Simulation summary

## α-cristobalite SiO<sub>2</sub>(101) surface with a single-silanol density of 4.9 nm⁻², reaction O-GaEt2* → O-GaHEt* + CH2=CH2 (β-hydride elimination; following O-H* + GaEt3 → O-GaEt2* + C2H6; the grafted Ga is bonded to one O and one OH of the surface), slab model with a 1.63 nm² lateral cell
r2SCAN+rVV10 results
remark: not checked against measurements
E<sub>act</sub>: 2.03 eV
ΔE‡_rev (adsorbed products): 0.69 eV

## hydrogen-terminated silicon (110) surface with one H atom on each topmost Si, reaction Si-H* + Si2H6 → Si-SiH2(SiH3)* + H2, 1.25 nm² of surface per supercell
optB88-vdW//r2SCAN+rVV10 results
remark: r2SCAN+rVV10 missed its lab check on barriers
surface reaction barrier starting from the adsorbed state: 2.59 eV
transition-state energy referenced to the reactants at infinite separation: 2.25 eV